| formula | symmetry | case | method | remark | electron affinity [eV] |
|---|---|---|---|---|---|
| (130) hafnium trisulphide surface | Cmcm | S-terminated, with S (out of HfS), Hf (out of HfS), S and S beneath, from the bulk band edges | HSE06 | - | 4.4 |
| (021) C14H18O12S2Zn surface | P-1 | O-terminated, with 3 H beneath, from the bulk band edges | r²SCAN+rVV10 | - | 3.6 |
| barium lanthanum aluminum selenide Ba2LaAlSe5 | Cmc2_1 | (100) surface plane, Ba2LaAlSe5-terminated, with Ba2LaAlSe5 beneath, from the bulk band edges | HSE06 | - | 2.8 |
| (110) NbS2Cl2 surface | C2/m | Cl-terminated, with S beneath, from the bulk band edges | r²SCAN+rVV10 | - | 4.6 |
| bismuth tantalum oxide Bi3TaO7 | C222_1 | (110) surface plane, terminated by half a layer of O, with Bi, Bi, half a layer of O and O beneath, from the bulk band edges | r²SCAN | - | 2.4 |
| (100) NaPTeO5 surface | P-1 | TeO2-terminated, with O beneath, from the bulk band edges | r²SCAN | - | 2.2 |
| rubidium cadmium bromide Rb4CdBr6 | R-3c | (10-11) surface plane, Rb-terminated, with Br beneath, from the bulk band edges | r²SCAN+rVV10 | - | 2.5 |
| (001) Zn2GeSiAs4 surface | I-4 | terminated by half a layer of As, with ZnGe beneath, from the bulk band edges | HSE06 | - | 4.0 |
| thallium silver telluride TlAgTe | Pnma | (100) surface plane, Tl-terminated, with Ag beneath, from the bulk band edges | HSE06 | - | 3.4 |
| strontium gallium oxide Sr5Ga6O14 | P2_1/c | (010) surface plane, terminated by half a layer of Sr2Ga2O4, with O beneath, from the bulk band edges | HSE06 | - | 1.9 |
| Ba2ErCl7 | P21/c | (010) surface, ending in Cl over Ba, from the bulk band edges | r²SCAN+rVV10 | 4f levels left out | 1.8 |
| (110) In8As7P surface | F-43m | In4As4-terminated, with In4As3P beneath, from the bulk band edges | HSE06 | - | 4.7 |
| bismuth nickel titanium oxide Bi2NiTiO6 | R3 | (11-20) surface plane, O-terminated, with O and O beneath, from the bulk band edges | r²SCAN+U | - | 3.0 |
| BaCuTe2O7 | Ama2 | (010) surface, ending in half a plane of O over O, from the bulk band edges | r²SCAN | - | 5.9 |
| (11-20) ZnTeF6 surface | R-3 | terminated by 2 F, with F beneath, from the bulk band edges | HSE06 | - | 3.2 |
| AgCd2InS4 | Cm | (001) surface, ending in Ag over S, from the bulk band edges | HSE06 | - | 3.5 |